Simulation summary

1. SnTiSr$_2$O$_6$ (P4/mmm): rSCAN calculated band gap 3.28 eV
2. Pb$_5$Ge$_7$ (P3), in the Sn$_5$Ge$_7$ lattice: PBE calculated band gap 0.00 eV
3. In2Al2P3Sb (Amm2), Ima2 order: PW91 calculated band gap 0.57 eV
4. Ge$_5$Si$_{11}$ (Pm), (010)-plane biaxial strain: +2%: GFN1-xTB (tight binding) calculated band gap 0.00 eV
5. SnHfS$_4$ (P3m1): GW (G0W0@LDA) calculated band gap 1.99 eV
6. ZnMgO$_2$ (P4/mmm), -2.4% strain along [110], no Poisson relaxation: HSE06@PBE calculated band gap 3.41 eV; vs experimental value: Mg0.5Zn0.5O (alloy): band gap = 4.5 eV (film)
7. In4Se3S, sheet: PBE calculated band gap 1.45 eV
8. TaLaO$_4$ (P-4m2): GW (G0W0@PBE) calculated band gap 3.11 eV